GGA-PBEsol gives Hg3In3As2PSe3 in No. 8 (+4.5% biaxial strain in the (010) plane) (remark: without LO-TO splitting) a maximum zone-center phonon frequency (no LO-TO splitting) of 294 cm-1. r²SCAN predicts that ordered PtAl0.25Ga0.75Ge in No. 215 (+2% uniaxial strain along [001], other dimensions held) (remark: without LO-TO splitting) has a maximum zone-center phonon frequency (no LO-TO splitting) of 265 cm-1. r²SCAN predicts that KInSTe in No. 9 (remark: without LO-TO splitting) has a maximum zone-center phonon frequency (no LO-TO splitting) of 334 cm-1. PET-OMat-S (machine-learned potential) predicts that MgZn2Ge3 in No. 65 (remark: doubtful: it relaxed to a cell whose proportions differ from the given one's by over 8%; without LO-TO splitting) has a maximum zone-center phonon frequency (no LO-TO splitting) of 204 cm-1. SG4 gives Sc2AgGa in No. 123 (remark: without LO-TO splitting) a maximum zone-center phonon frequency (no LO-TO splitting) of 243 cm-1. PET-OMat-S (machine-learned potential) gives GeSiO3 in No. 148 (remark: without LO-TO splitting) a maximum zone-center phonon frequency (no LO-TO splitting) of 786 cm-1. MACE-MPA-0 (machine-learned potential) predicts that MgAgInSi in Cm (remark: without LO-TO splitting) has a maximum zone-center phonon frequency (no LO-TO splitting) of 202 cm-1. rVV10 gives Ge2Sn3S7Se3 in P3m1 (on the lattice of Ti2Sn3S7Se3) (remark: without LO-TO splitting) a maximum zone-center phonon frequency (no LO-TO splitting) of 341 cm-1.